formula; system; theory; remark; ¹¹⁵In nuclear quadrupole coupling constant (C_Q) [MHz]
amorphous InGaZnO4; "In atom (bonded to 6 O; 3.77 Å from the defect) at an O vacancy holding one H (charge -1; as H on metal; the missing O was bonded to 1 In, 1 Ga and 1 Zn; nearest metals Ga at 1.4 Å, In at 1.7 Å, Zn at 2.2 Å, Zn at 3.3 Å and In at 3.5 Å)"; HSE06 on r²SCAN geometries; "such values missed their lab check, which had only other elements; a learned potential made the glass; metals trap two of the electrons, and in HSE06 such forms are almost never as stable as charge +1"; -276